Crystal & Space group & System & Functional & Remark & Result \\
\hline
monoclinic RuNi₃GeSi₃ & Pm, #6 & - & GGA-PBE & - & formation enthalpy -0.48 eV atom⁻¹ \\
rhombohedral Mn₂CoPdSb₂ & R3m, #160 & - & PET-OMat-S (machine-learned potential) & - & G_Hill 39.12 GPa; Hill-averaged Young's modulus 104.5 GPa; single-crystal elastic constant C11 155.5 GPa; single-crystal elastic constant C12 82.34 GPa; single-crystal elastic constant C13 78.24 GPa; single-crystal elastic constant C33 163.4 GPa \\
cubic AuIn₂ & Fm3̄m, #225 & - & LDA & - & density of electronic states g(E) within roughly 0.2 eV on either side of the Fermi level 0.339 states/eV per atom; ⟨vF⟩ 11.48 10⁵ m/s; G_Hill 22.83 GPa; Hill-averaged Young's modulus 62.51 GPa; single-crystal elastic constant C11 104.5 GPa; single-crystal elastic constant C12 66.95 GPa \\
monoclinic CdZnS₂ & Cm, #8 & +1% uniaxial strain along [001] & GGA-PBEsol & - & a-axis length 13.03 Å; lattice parameter b 3.907 Å; lattice parameter c 6.948 Å; density 4.606 g/cc; mean nearest-neighbour distance 2.373 Å; minimum first-shell coordination distance d_min of S 2.320 Å \\
trigonal La₃YO₆ & P3m1, #156 & - & HSEsol & - & calculated direct band gap 5.458 eV \\
tetragonal FeIr₃Ni₃Ge & P4mm, #99 & - & r²SCAN & not the ground state & density of electronic states g(E) within roughly 0.2 eV on either side of the Fermi level 0.762 states/eV per atom; degree of spin polarisation around EF 3.19 %; largest atomic spin magnetic moment 3.175 μ_B \\
orthorhombic RuOS & Pmn2₁, #31 & - & GGA-PBE & - & me* 0.55 mₑ \\
hexagonal ZrSiC₂ & P6₃mc, #186 & -0.75% biaxial strain in the (0001) plane & GLLB-SC & - & me* 0.56 mₑ \\